* Nb2Cu, (001) film, about 9 Å thick, with V for the outermost Nb: PBEsol density of states within about 0.2 eV of the Fermi energy 1.335 states/eV per atom, spin polarisation of the electronic states near the Fermi level 16.65 %, maximum local spin moment 1.381 μ_B
* CoGa6La (P4/mmm), neutral gallium vacancy (next to 2 Co and 3 Ga), supercell size: 32 atoms, reference: pure elements: PBEsol formation enthalpy 1.60 eV